Computed values

Si5C3 (space group R3m) / DFT (r2SCAN) (remark: without LO-TO splitting) / highest Γ-point phonon frequency: 815 cm⁻¹